DFT results

We ran r²SCAN+rVV10 with independent particles and HSE06's gap on ZrSe2S [P21/m] (gap: HSE06, wavelength: 589, thickness: 500) and found that its ion-clamped dielectric constant within the independent-particle approximation (IPA) is 9.36. When BiSnBr2 [P21/m] (gap: HSE06, wavelength: 589, thickness: 500) is calculated with r²SCAN+rVV10 with independent particles and HSE06's gap, the ion-clamped dielectric constant within the independent-particle approximation (IPA) is 9.80. We ran r²SCAN+rVV10 with independent particles and HSE06's gap on KTl₂Ag₃S₃ [R3̄c] (gap: HSE06, wavelength: 2000, thickness: 500) and found that its ion-clamped dielectric constant within the independent-particle approximation (IPA) is 8.21. We ran r²SCAN with independent particles and HSE06's gap on NaMgP [Pnma] (gap: HSE06, wavelength: 400, thickness: 500) and found that its ion-clamped dielectric constant within the independent-particle approximation (IPA) is 6.84. We ran r²SCAN with independent particles and HSE06's gap on Rb₂Al₂H₃ [C2/m] (gap: HSE06, wavelength: 589, thickness: 500) and found that its ion-clamped dielectric constant within the independent-particle approximation (IPA) is 5.95. We ran r²SCAN+rVV10 with independent particles and HSE06's gap on ordered Cs₀.₅Na₀.₅AgTe [P6̄m2] (gap: HSE06, wavelength: 589, thickness: 500) and found that its ion-clamped dielectric constant within the independent-particle approximation (IPA) is 6.89. We ran r²SCAN+rVV10 with independent particles and HSE06's gap on BiSb3O8 [C2] (gap: HSE06, wavelength: 589, thickness: 500) and found that its ion-clamped dielectric constant within the independent-particle approximation (IPA) is 4.69. When CsFeO₂ [Fd3̄m] (gap: HSE06, wavelength: 589, thickness: 500) is calculated with r²SCAN+U with independent particles and HSE06's gap, the ion-clamped dielectric constant within the independent-particle approximation (IPA) is 3.49. When Y₇Te₈I₅ [Cm] (gap: HSE06, wavelength: 589, thickness: 500) is calculated with r²SCAN+D4 with independent particles and HSE06's gap, the ion-clamped dielectric constant within the independent-particle approximation (IPA) is 6.38. When LuAgF₄ [I4/mcm] (gap: HSE06, wavelength: 589, thickness: 500) is calculated with r²SCAN with independent particles and HSE06's gap, the ion-clamped dielectric constant within the independent-particle approximation (IPA) is 2.59. When Ca5Fe3O8 [F222] (gap: HSE06, wavelength: 589, thickness: 500) is calculated with r²SCAN+U with independent particles and HSE06's gap, the ion-clamped dielectric constant within the independent-particle approximation (IPA) is 3.86. When K₃Ca₂Y₃Se₈ [Pm] (gap: HSE06, wavelength: 589, thickness: 500) is calculated with r²SCAN+rVV10 with independent particles and HSE06's gap, the ion-clamped dielectric constant within the independent-particle approximation (IPA) is 5.15. When LuCuS2 [Pnma] (gap: HSE06, wavelength: 589, thickness: 500) is calculated with r²SCAN+rVV10 with independent particles and HSE06's gap, the ion-clamped dielectric constant within the independent-particle approximation (IPA) is 6.86. When orthorhombic calcium hafnate (gap: HSE06, wavelength: 589, thickness: 500) is calculated with r²SCAN+rVV10 with independent particles and HSE06's gap, the ion-clamped dielectric constant within the independent-particle approximation (IPA) is 3.84.